Computed values

subsurface interstitial H under the Ru(0001) surface (1.7 H atoms/nm², most stable site 2.15 to 4.3 Å deep) was studied in rev-vdW-DF2, where its absorption energy per H atom with respect to H2 gas (negative when exothermic) equals 0.40 eV.
Within optB88-vdW on rev-vdW-DF2 geometries, an ordered monolayer of the aminosilane C22H49NSi (O-H* + R-SiMe2(NMe2) → O-SiMe2R* + HNMe2, R = octadecyl) on (0001) plane of low quartz (α-SiO2) with a silanol number of 9.7 OH/nm² (all geminal) (remark: not checked against measurements; a small difference, which magnifies errors) is found to have an incremental reaction energy per added molecule (2.44 → 3.25 nm⁻², negative if exothermic) of -1.6 eV.
the first transition state in the aqueous oxidation of the Si-Ge bond of Si(GeH3)(SiH3)(OH)-GeH3 (a cluster model of SiGe) by peracetic acid (3 further explicit waters, etchant at 1 mol/L, multistep oxidation; at this point: Si-O forms and 2 H transfers) was studied in ωB97M-V/SMD//B3LYP-D4, where its Wiberg bond index of the Si–Ge bond to the leaving group equals 0.91, its IAO charge on the central Si atom equals 0.69 e, its charge of the departing Ge atom in the intrinsic atomic orbital basis equals 0.17 e and its bond order (Wiberg) of the nascent Si–O bond equals 0.24.
the reaction BH3* → BH2* + H* on Rh(111) precovered with 1.9 acac per nm² (1.57 nm² cell, acac: acetylacetonate) was studied in RPBE//rev-vdW-DF2 (remark: not checked against measurements), where its reaction energy relative to isolated adsorbed species, without coadsorbate interactions equals -0.10 eV.
An yttrium-for-hafnium substitution complexed with an yttrium-for-hafnium substitution in m-HfO2 (charge -1, spin 1/2, about C1 symmetry) was studied in r²SCAN on HSE06 geometries (remark: a lower, rearranged state exists), where its total hafnium spin population equals -0.03 electrons, its total oxygen spin population equals 1.04 electrons and its total yttrium spin population equals -0.01 electrons.
Within DD-RSH-CAM, B on Zr's site in ZrO2 (space group Pca21) (remark: this charge state isn't settled) is found to have a B–O nearest-neighbour bond length for charge +3 of 1.34 Å and a distance of the B atom from the lattice site, charge +3 of 1.24 Å.
Within r²SCAN ΔSCF on r²SCAN+rVV10 geometries, a surface O atom (bonded to H and 2 Al, and to Al of the adsorbate; level with the adsorbate-free surface's top heavy atom) beside the adsorbed product of the step O-AlMeCl* + O3 → O-AlCl(CH2-OOOH)* (earlier: AlMe2Cl monomer binds at O-H and loses Me as CH4) on hydroxylated α-Al2O3 (0001) facet with bridge-bonded OH at a surface concentration of 15.3/nm² (coverage 0.73 per nm²) (remark: its lab check passed, but had no case like this; the product may have lower forms) is found to have an O 1s binding energy (referenced to the vacuum level of the adsorbate-free surface, calibrated to one measured line) of 536.67 eV, a ΔE_B(O 1s) relative to the substrate line of 2.43 eV, an initial-state contribution to the O 1s core-level shift relative to the substrate peak of 1.76 eV and a final-state term of ΔE_B(O 1s) relative to the substrate peak of 0.67 eV.
the reactant complex of the gas-phase oxidative addition IrCl3 + Si2H6 → Ir(SiH3)2Cl3 (triplet) was studied in r²SCAN-D4//ωB97X-D3(BJ) (remark: not checked against measurements; strong spin-orbit coupling is left out), where its H_rel (298 K, separated reactants as zero) equals -141.6 kJ mol⁻¹.
A Ga atom (bonded to 4 O; 3.46 Å from the defect) at interstitial H (charge -1; as H on metal; nearest metals In at 1.8 Å, In at 2.3 Å, Ga at 2.5 Å, In at 3.2 Å and Ga at 3.5 Å) in indium gallium oxide (amorphous, 2 In per 1 Ga) was studied in HSE06 on r²SCAN geometries (remark: such values missed their lab check; a learned potential made the glass; usually not the lowest form at this charge), where its gallium-71 quadrupolar coupling C_Q equals -18.1 MHz.
gaseous BMe (name: methylboron) was studied in binary-encounter-Bethe (BEB) theory on Hartree-Fock orbitals with an ωB97M-V threshold (remark: this method missed its lab check), where its peak total electron-impact ionisation cross-section equals 5.25 Å².
the reaction Ir(C2H4)2(acac)(g) → Ir(s) + 13/4 C2H4(g) + 2 CO(g) + 1/2 CH4(g) (acac: acetylacetonate) was studied in ωB97M-V with measured sublimation enthalpies (remark: this method missed its lab check), where its ΔH(298 K) of reaction equals 1.60 eV.
cleavage of WOF4* into WOF3* + F* on a tetragonal WSi2(112) slab terminated by Si and pre-covered by 4.8 CH3 per nm² (1.24 nm² cell) was studied in rev-vdW-DF2 (remark: the layer rearranges into a higher form than its reference, and a lower one may exist), where its d_TS(W-F), breaking bond equals 2.09 Å, its transition-state imaginary-mode wavenumber with immobile slab atoms, sign dropped equals 66 1/cm, its total net Bader charge of the adsorbed species in the TS geometry equals -0.70 e and its ΔE_ZPE‡ for the forward reaction equals -0.02 eV.
Zn on Ga's site next to interstitial Li in β-Ga2O3 (space group C2/m) (charge +1, spin 1/2, on the Ga site with 4 O at a mean 1.84 Å, about C1 symmetry, nucleus: Ga with 4 O at 1.82 to 1.88 Å, 3.12 Å from the atom with the most spin) was studied in r²SCAN on HSE06 geometries, where its e²qQ/h for ⁶⁹Ga equals 21.7 MHz and its local spin population from Voronoi analysis equals -0.004 electrons.
the reaction CH3CHCH2* → CH2CHCH2* + H* on Ni-terminated δ-Ni2Si(100) (axes b < a < c) precovered with 13.4 Si per nm² (1.05 nm² cell) was studied in harmonic transition-state theory on optB88-vdW//rev-vdW-DF2 (remark: the same calculation in rev-vdW-DF2 missed its lab check on clean surfaces' barriers; the surface itself rearranges; the barrier may be too high, as the path starts above the reactants' lowest state), where its base-10 logarithm of the forward reaction rate constant in s⁻¹ at 200 °C equals -1.2, its base-10 logarithm of the forward reaction rate constant in s⁻¹ at 300 °C equals 1.3, its base-10 logarithm of the forward reaction rate constant in s⁻¹ at 400 °C equals 3.2 and its log10 of the reverse rate coefficient in s⁻¹ per surface site at 300 °C, for unit coverages of the reacting species equals 2.0.
aqueous [Sn(NO3)(OH)(H2O)] (roughly pyramidal, with the ion at the apex, singlet, ligand bound by 2 O; ligand, in any protonation state: nitrate) was studied in B3LYP-D4/C-PCM with no outer waters, where its O–H bond length of the H with the most positive partial charge equals 0.973 Å, its zero-point vibrational energy (ZPVE) equals 135.4 kJ mol⁻¹ and its co-ordination number of the tin centre equals 4.
Within rev-vdW-DF2, a substitutional Ag impurity at a lattice site 5.2 Å beneath the (111) surface of Mo (remark: this method missed its lab check on pure metals) is found to have a formation energy of substitutional Ag on the Mo site (referenced to the elemental solids) of 2.16 eV.